DFT results

HSE06 on r²SCAN geometries predicts that a Zn atom (bonded to 4 O; to 5 O without the defect; 2.53 Å from the defect) at an O vacancy holding two H (charge +2; as one H on metal and a hydroxyl; the missing O was bonded to 1 In, 1 Ga and 1 Zn; nearest metals In at 2.0 Å, Ga at 2.0 Å, Zn at 2.5 Å, Zn at 2.9 Å and Ga at 2.9 Å) in amorphous InGaZnO4 (cooled at 3 K/ps) (remark: such values missed their lab check; a learned potential made the glass) has a ⁶⁷Zn NQCC (C_Q) of 17.3 MHz.
HSE06 on r²SCAN geometries predicts that a Zn atom (bonded to 4 O; 2.84 Å from the defect) at an O vacancy holding two H (charge +2; as one H on metal and a hydroxyl; the missing O was bonded to 3 In and 1 Zn; nearest metals Zn at 2.1 Å, In at 2.1 Å, In at 2.2 Å, In at 2.7 Å and Zn at 2.8 Å) in amorphous In-Zn mixed oxide with a molar In-to-Zn ratio of 1:3 (remark: such values missed their lab check; a learned potential made the glass; the sign means little, as η is near 1) has a ⁶⁷Zn NQCC (C_Q) of -17.1 MHz.
r2SCAN meta-GGA predicts that a Zn atom (bonded to 4 O at 1.85 to 2.05 Å) in amorphous multicomponent oxide with In, Ga and Zn cations in a mole ratio of 1:3:2 (defect-free, quenched sample 1) (remark: such values missed their lab check; a learned potential made the glass) has a ⁶⁷Zn NQCC (C_Q) of -27.7 MHz and an electric field gradient asymmetry parameter of 0.37.
r2SCAN meta-GGA predicts that a Zn atom (bonded to 4 O; 3.11 Å from the defect) at interstitial H (charge +1; as a hydroxyl; nearest metals Zn at 2.3 Å, Zn at 2.3 Å, In at 2.6 Å, Ga at 2.8 Å and In at 3.0 Å) in amorphous In-Ga-Zn oxide (In:Ga:Zn = 2:1:1) (remark: such values missed their lab check; a learned potential made the glass) has a ⁶⁷Zn NQCC (C_Q) of 9.1 MHz and an electric field gradient asymmetry parameter of 0.60.
LAK on r²SCAN geometries gives a Zn atom (neighbours O at 1.85, 1.87 and 1.97 Å; nearest metal Zn at 2.98 Å; 2.33 Å from the defect) at an O vacancy (charge +2; the missing O was bonded to 2 In and 2 Zn; nearest metals Zn at 2.3 Å, In at 2.5 Å, In at 2.7 Å, Zn at 3.1 Å and Zn at 3.2 Å) in amorphous In-Zn mixed oxide with a molar In-to-Zn ratio of 1:1 (remark: such values missed their lab check; a learned potential made the glass) a ⁶⁷Zn NQCC (C_Q) of 54.9 MHz and an electric field gradient asymmetry parameter of 0.49.
r2SCAN meta-GGA gives a Zn atom (bonded to 5 O at 1.99 to 2.36 Å) in amorphous In-Zn mixed oxide with a molar In-to-Zn ratio of 1:5 (defect-free, quenched sample 1) (remark: such values missed their lab check; a learned potential made the glass) a ⁶⁷Zn NQCC (C_Q) of 25.8 MHz and an electric field gradient asymmetry parameter of 0.50.
LAK on r²SCAN geometries predicts that a Zn atom (bonded to 3 O at 1.86 to 1.92 Å) in amorphous Ga-Zn oxide (Ga:Zn = 1:5) (defect-free, quenched sample 1) (remark: such values missed their lab check; a learned potential made the glass) has a ⁶⁷Zn NQCC (C_Q) of 55.8 MHz.
HSE06 on r²SCAN geometries predicts that a Zn atom (bonded to 4 O; 3.35 Å from the defect) at an O vacancy holding one H (charge +1; as H on metal; the missing O was bonded to 1 In, 1 Ga and 1 Zn; nearest metals In at 1.8 Å, Zn at 2.5 Å, Ga at 2.6 Å, In at 3.2 Å and Zn at 3.4 Å) in amorphous multicomponent oxide with In, Ga and Zn cations in a mole ratio of 1:1:4 (remark: such values missed their lab check; a learned potential made the glass; the sign means little, as η is near 1) has a ⁶⁷Zn NQCC (C_Q) of -17.0 MHz.